Simulation summary

crystal; space group; functional; net magnetic moment μ [Bohr magnetons per atom]
(H3O)MgF3; R3; GGA-PBEsol; 0.00
GdSbO2Br2; P4mm; r²SCAN+rVV10; 0.00